PBEsol run on HfTiRh2Si2 (Pmn21) finished: average volume per atom = 14.8 Å³/atom
r²SCAN+D3(BJ) run on TiHfTaSe6 (P1), neutral Ta vacancy, 36-atom cell finished: mean density of states in a window of roughly ±0.4 eV centred on EF = 0.240 states/eV per atom
r2SCAN run on Zr5Fe2Pd (I4/mcm) finished: mean density of states in a window of roughly ±0.4 eV centred on EF = 0.878 states/eV per atom
HSE12s run on Fe₅CoNi₄ (P4/mmm) finished: computed energy band gap = 0.00 eV
MACE-MPA-0 (machine-learned potential) run on Ta₂Se₃Te (P6̄m2), neutral Se monovacancy (V_{Se}) (site 2 of 3), relative to the pure elements, supercell of 36 atoms (remark: doubtful: it includes the strain energy of another functional's geometry) finished: energy of formation = 2.29 eV
HSE06 run on LaPdGaAl (112̄0) (R3m), 6.4-Å-thick slab (remark: doubtful: it includes the strain energy of another functional's geometry) finished: surface energy γ = 1.27 J m-2
r²SCAN+rVV10 run on PtPd₄Cu₄ (001) (I4/mmm), 3.7-Å-thick slab (remark: doubtful: it includes the strain energy of another functional's geometry) finished: surface energy γ = 2.06 J m-2
LDA run on ε-trinickel nitride, Mg incorporated on the Ni sublattice (Mg_{Ni}), 1 out of 18 (remark: doubtful: it includes the strain energy of another functional's geometry) finished: ΔE_sub = -0.27 eV
optPBE-vdW run on RuAl2 (Fddd), Nb substituting for Ru, 1 in 8 (remark: doubtful: the moment doesn't fit the electron count, so bands are partly filled on this k-mesh) finished: cell spin magnetic moment = 1.73 μ_B, maximum site-projected spin moment = 0.565 μ_B
r2SCAN run on Sc₃AsSe (P2₁/m) finished: average distance from Se to its 6 nearest neighbors = 2.700 Å
HSE06 run on Ba3SrMg8 (P3m1), K substituting for Ba (next to 3 Ba, 12 Mg and 1 Sr), 1 in 9 finished: ΔE_sub = 0.75 eV
HSEsol+SOC run on MgTiIrGa (F-43m), (110) surface, 15.3 Å film finished: computed energy band gap = 0.00 eV
r2SCAN run on La₈PtAu₂ (110) (C2/m), 5.0-Å-thick slab finished: mean density of states in a window of roughly ±0.2 eV centred on EF = 1.270 states/eV per atom
r2SCAN run on BiSb3Te6 (Imm2), (100) surface, 4.3 Å film (remark: doubtful) finished: work function = 4.06 eV
GAM run on Ca4BiTe2Br (I4/mmm), (100) surface, 15.7 Å film finished: electron affinity (EA) = 2.75 eV
PBEsol run on Ge₁₁Si (P1) finished: computed ε(lowest unoccupied) − ε(highest occupied) = 0.117 eV
HSE06 run on stannite-type Cu₂ZnSiTe₄, Sn incorporated on the Te sublattice (Sn_{Te}), 1 out of 16 finished: computed ε(lowest unoccupied) − ε(highest occupied) = 0.000 eV
PET-OMat-S (machine-learned potential) run on Pd₆AuSb₂ (C2/m) finished: isotropic shear modulus μ (Hill approximation) = 18.74 GPa, Hill Young's modulus EH = 52.72 GPa, Poisson's ratio from the Hill-averaged bulk and shear moduli = 0.407, polycrystalline longitudinal sound velocity = 3.202 km/s, polycrystalline transverse sound velocity = 1.268 km/s, θD^el = 166.1 K
PBEsol run on CsUAgSe₃ (110) (Cmcm), 4.0-Å-thick slab finished: E_vac − E_VBM = 3.59 eV
PET-OMat-S (machine-learned potential) run on FeNiCu₂ (P4mm) finished: elastic stiffness c44 = 94.59 GPa, Poisson's ratio from the Hill-averaged bulk and shear moduli = 0.319, polycrystalline longitudinal sound velocity = 5.176 km/s, polycrystalline transverse sound velocity = 2.670 km/s, θD^el = 394.2 K
r2SCAN run on Y₂Ge₅ (100) (Pmmn), 5.8-Å-thick slab finished: average nearest-neighbor distance = 2.617 Å, height difference between the highest and lowest nuclei in the film = 4.217 Å, minimum nearest-neighbour distance = 2.439 Å
rev-vdW-DF2 run on SnBiSbTe₄ (P2/m) (remark: doubtful: it includes the strain energy of another functional's geometry) finished: E_f = -0.21 eV atom⁻¹
PBEsol run on AgSn4 (P4/nbm), (101) surface, 8.8 Å film (remark: doubtful) finished: mean density of states in a window of roughly ±0.2 eV centred on EF = 0.379 states/eV per atom
r²SCANh run on monoclinic fergusonite lutetium orthoniobate finished: computed energy band gap = 4.87 eV